DFT results

[PBEsol ΔSCF on r2SCAN+rVV10 geometries] pristine Mo(110), I atom (bonded to Ti, and to 2 Mo of the surface; one of 2 alike) of intact adsorbed TiI4, areal coverage of 0.89 per square nanometer (remark: not checked against measurements; partly dissociated, with a bond stretched by over 18%; at best metastable, as a reacted form is lower): core-level I 3d5/2 binding-energy shift (relative to I bonded to Ti in gaseous titanium tetraiodide, after adding the adsorbate-free surface's work function) = -1.19 eV
[all-electron r2SCAN ΔSCF on r2SCAN+rVV10 geometries] gaseous tantalum pentaiodide (TaI5), I atom (bonded to Ta; I-Ta 2.65 Å; one of 3 alike), isolated-molecule calculation (remark: its lab check passed, but lacked some of these elements): I 3d5/2 XPS chemical shift referenced to the I atom bonded to H in the free HI molecule = -1.27 eV
[r2SCAN ΔSCF on r2SCAN+rVV10 geometries] hydroxyl-covered anatase TiO2(001) with a terminal OH density of 4.7 × 10¹⁴ cm⁻², I atom (bonded to Hf) of intact adsorbed HfI4, areal coverage of 0.78 per square nanometer (remark: not checked against measurements; the real surface's full reconstruction is left out): I 3d5/2 XPS chemical shift referenced to the I atom bonded to Hf in the free HfI4 molecule = -1.82 eV, initial-state contribution to the I 3d5/2 core-level shift relative to I bonded to Hf in gas-phase HfI4 = -0.74 eV, core-hole screening part of the I 3d5/2 CLS relative to I bonded to Hf in an isolated HfI4 molecule = -1.08 eV